Computed values

## intermetallic MnGa2Al6 (space group P-62m, No. 189), P-62m atomic arrangement with 67% mixed pairs
HSE06 results
remark: not the ground state; doubtful: it includes the strain energy of another functional's geometry
total energy with respect to the P-62m configuration with 0% unlike-atom pairs: 141.2 meV atom⁻¹